DFT results

formula, symmetry, system, method, local magnetic moment of the topmost Ni atoms [Bohr magnetons]
orthorhombic nickel silicide Ni5Si, No. 65, "(131) surface plane, outermost layer Ni5Si, subsurface Ni5Si", DFT-r2SCAN, 0.54